First-principles data

With EAM (force field), we obtain for Co$_{2}$Ni$_{9}$Pd [P4/mmm] (remark: without LO-TO splitting) a top optical phonon of 309 cm⁻¹.
Calculations on RuRh2Al3 [P-3m1] with DFT-PBEsol (remark: without LO-TO splitting) yield a top optical phonon of 335 cm⁻¹.